Calculated properties

clean (100) surface of cubic TaN after uptake of 7.8 H atoms/nm², 0.77 nm² surface cell
functional: r2SCAN+rVV10
remark: a rebuilt layer, which a real surface needn't reach; from a provisional projection; r2SCAN+rVV10's magnetism here may be an artefact; the starting surface has a lower form
average ICOHP of uncleaved nitrogen–tantalum back bonds before the surface is modified (raised surface N with 2 added H attached): -3.30 eV
mean ICOHP after surface treatment for the intact nitrogen–tantalum back bonds of a lifted surface N attached to 2 added H: -4.18 eV